Simulation summary

- YRhAl4Ge2 (R-3m), (11-20) surface, 10.2 Å film: optB88-vdW work function 4.40 eV
- VRu$_{3}$(10$\bar{1}$0) surface (P6$_{3}$/mmc, hexagonal), 4.7-Å-thick slab: HSE06 hybrid DFT work function 4.69 eV